[r2SCAN+rVV10] ordered GaP0.5As0.5 in Pmn2_1: formation energy = -0.47 eV per atom
[DFT (PBE)] Ge6S3Se2Te in P4/mmm: formation energy = -0.13 eV per atom
[SevenNet-0 (machine-learned potential)] Sr2TiN2Cl2 in I4/mmm: formation energy = -1.74 eV per atom
[DFT (PBEsol)] Zn2SSe in P3m1 (remark: doubtful: it includes the strain energy of another functional's geometry): formation energy = -0.73 eV per atom